According to DFT (r2SCAN), an In atom (bonded to 5 O; 3.97 Å from the defect) at an O vacancy holding one H (charge +1; as H on metal; the missing O was bonded to 1 In, 1 Ga and 2 Zn; nearest metals Ga at 1.9 Å, In at 2.3 Å, Zn at 2.6 Å, Zn at 3.1 Å and In at 3.6 Å) in InGaZnO4 with an amorphous structure (remark: such values missed their lab check, which had only other elements; a learned potential made the glass; includes a lasting rearrangement of the glass) has a nuclear quadrupole interaction constant C_Q(¹¹⁵In) of -153 MHz and a η (EFG) of 0.83.